CoBaN (space group P4/mmm, no. 123), neutral Va_N center by r2SCAN with the RPA's correction => RPA-corrected E_f(V_N) 3.29 eV
Sr3BN3 (space group P4/mmm, no. 123), neutral Va_N center by r2SCAN with the RPA's correction => RPA-corrected E_f(V_N) 2.54 eV
Zr2KN3 (space group I4/mmm, no. 139), neutral Va_N center by r2SCAN with the RPA's correction => RPA-corrected E_f(V_N) 3.61 eV
NbO-type WN, neutral Va_N center by r2SCAN with the RPA's correction => RPA-corrected E_f(V_N) 2.96 eV
Ti7Nb2N9 (space group Fm-3m), neutral N vacancy by r2SCAN with the RPA's correction => RPA-corrected E_f(V_N) 0.81 eV